Simulation summary

* Al2InNAs2 in Imm2: PET-MAD-S 1.6 (machine-learned potential) shear modulus (Hill average) 45.73 GPa, Young's modulus (Hill average) 116.4 GPa, Poisson's ratio (Hill average) 0.273, longitudinal speed of sound in a polycrystal 5.595 km/s, transverse speed of sound in a polycrystal 3.128 km/s, elastic Debye temperature 383.9 K
* Ti2VGe2Si4 in C222: MACE-MPA-0 (machine-learned potential) shear modulus (Hill average) 112.1 GPa, Young's modulus (Hill average) 271.6 GPa, Poisson's ratio (Hill average) 0.212, longitudinal speed of sound in a polycrystal 7.641 km/s, transverse speed of sound in a polycrystal 4.622 km/s, elastic Debye temperature 627.9 K
* SnHgAg2STe3 in Cm: DFT-LDA shear modulus (Hill average) 14.62 GPa, Young's modulus (Hill average) 40.01 GPa, Poisson's ratio (Hill average) 0.368, longitudinal speed of sound in a polycrystal 3.253 km/s, transverse speed of sound in a polycrystal 1.485 km/s, elastic Debye temperature 160.8 K
* InGa4Sb5 in I-4: PET-OMAD-S (machine-learned potential) shear modulus (Hill average) 24.32 GPa, Young's modulus (Hill average) 62.14 GPa, elastic constant C11 73.62 GPa, elastic constant C12 30.11 GPa, elastic constant C13 36.03 GPa, elastic constant C33 67.65 GPa
* AlHg2CuSe4 in I-42m: PET-OMat-S (machine-learned potential) shear modulus (Hill average) 19.28 GPa, Young's modulus (Hill average) 51.32 GPa, elastic constant C11 65.33 GPa, elastic constant C12 41.12 GPa, elastic constant C13 43.75 GPa, elastic constant C33 68.52 GPa
* GaCdSbTe in R3m: PET-MAD-S 1.6 (machine-learned potential) shear modulus (Hill average) 20.73 GPa, Young's modulus (Hill average) 53.27 GPa, elastic constant C11 70.30 GPa, elastic constant C12 25.34 GPa, elastic constant C13 24.07 GPa, elastic constant C33 85.27 GPa
* GaPt2Zr in P63/mmc: PET-MAD-S 1.6 (machine-learned potential) shear modulus (Hill average) 66.73 GPa, Young's modulus (Hill average) 177.4 GPa, elastic constant C11 276.9 GPa, elastic constant C12 150.2 GPa, elastic constant C13 108.6 GPa, elastic constant C33 272.5 GPa
* LiIn2SbTe2 in I-4m2: PET-OMAD-S (machine-learned potential) shear modulus (Hill average) 13.83 GPa, Young's modulus (Hill average) 35.65 GPa, elastic constant C11 54.76 GPa, elastic constant C12 11.58 GPa, elastic constant C13 20.90 GPa, elastic constant C33 37.60 GPa
* Pb2La2S3OCl2 in Pm: SevenNet-0+D3(BJ) (machine-learned potential) shear modulus (Hill average) 8.93 GPa, Young's modulus (Hill average) 23.38 GPa, highest zone-centre vibration of the computed cell 425.4 cm⁻¹, Poisson's ratio (Hill average) 0.309, longitudinal speed of sound in a polycrystal 2.553 km/s, transverse speed of sound in a polycrystal 1.341 km/s
* InTaHf2C in P4/mmm: DFT (PBEsol) shear modulus (Hill average) 70.04 GPa, Young's modulus (Hill average) 184.7 GPa, elastic constant C11 274.0 GPa, elastic constant C12 102.2 GPa, elastic constant C13 99.71 GPa, elastic constant C33 390.7 GPa
* InAg2NaCl6 in R3: MACE-MPA-0 (machine-learned potential) shear modulus (Hill average) 6.05 GPa, Young's modulus (Hill average) 16.85 GPa, elastic constant C11 38.57 GPa, elastic constant C12 24.94 GPa, elastic constant C13 18.90 GPa, elastic constant C33 32.62 GPa
* Zr8AlGa in P4/m: PET-OMat-S (machine-learned potential) shear modulus (Hill average) 32.11 GPa, Young's modulus (Hill average) 85.63 GPa, elastic constant C11 122.5 GPa, elastic constant C12 65.77 GPa, elastic constant C13 74.70 GPa, elastic constant C33 97.90 GPa